DFT results

## tetragonal Ni8Ge (100) surface in I4/mmm, terminated by half a layer of Ni2Ge, with 3 Ni beneath
r²SCAN results
specific surface energy: 2.25 J/m^2